Calculated properties

CoPt2PdGe4 (space group Pm, monoclinic) by PET-OMat-S (machine-learned potential) -> bulk modulus 137 GPa